Simulation summary

compound & symmetry & case & theory & remark & result & expt. \\
\hline
Pd3Se (110) & Cmcm, No. 63 & 4.5-Å-thick slab & DFT (r2SCAN) & - & electronic density of states near the Fermi level (within about 0.2 eV) 0.886 states/eV per atom & - \\
Pd3In (311) & Pm-3m, No. 221 & 3.6-Å-thick slab & hybrid DFT (HSE06) & doubtful: it includes the strain energy of another functional's geometry & surface energy σ 1.43 J/m^2 & - \\
MnNi2Zn (110) & Fm-3m, No. 225 & 4.0-Å-thick slab & DFT (r2SCAN) & - & net magnetic moment μ 1.24 Bohr magnetons per atom & - \\
ScZnIn2 & - & (001) film, about 7 Å thick ({0001} on the underlying hexagonal axes) & optB88-vdW & doubtful & electronic density of states near the Fermi level (within about 0.2 eV) 0.700 states/eV per atom & - \\
Sr2AuGe3 & Fmmm & Zn substituting for Ge (site 2 of 2), 1 in 12 & PET-OMat-S (machine-learned potential) & - & substitutional energy 0.21 eV & - \\
MgZnBi & - & neutral Mg_Bi center in a sheet, supercell of 24 atoms & DFT-PBEsol & - & electronic density of states near the Fermi level (within about 0.4 eV) 0.316 states/eV per atom & - \\
Mg2Au2Ag3 & C2/m, No. 12 & - & PET-OMAD-S (machine-learned potential) & - & G_Hill 35.14 GPa; Young's modulus (Voigt–Reuss–Hill average) 94.23 GPa; ν_H 0.341; longitudinal sound velocity v_l (polycrystalline) 3.684 km/s; transverse elastic wave velocity in the polycrystal 1.811 km/s; Debye temperature (elastic) 235.6 K & - \\
CaSnN2 & I-42d, No. 122 & neutral V_N center, 32-atom supercell, referenced to the pure elements & DFT (LDA) & doubtful: it includes the strain energy of another functional's geometry & energy of formation 2.29 eV & - \\
MgTe & R-3m, No. 166 & - & HSEsol & - & calculated direct gap E_g,dir 2.891 eV & MgTe (zincblende, F-43m): band gap = 3.4 eV (direct, low temperature) \\
PtNi2Si3 & R3m, No. 160 & Bi_Si center (site 1 of 3), 1 out of 12 & DFT (LDA) & - & electronic density of states near the Fermi level (within about 0.4 eV) 0.408 states/eV per atom & - \\
V2GaC & P6_3/mmc, No. 194 & Fe_V center, 25% Fe doping & DFT (r2SCAN) & - & electronic density of states near the Fermi level (within about 0.4 eV) 0.481 states/eV per atom; spin polarisation near the Fermi level -24.75 %; net spin magnetic moment per cell 1.838 μB; maximum local spin moment 1.949 μB & - \\
HfRhAl & Pnma, No. 62 & - & rev-vdW-DF2 & doubtful: it includes the strain energy of another functional's geometry & ΔH_f -0.90 eV per atom & - \\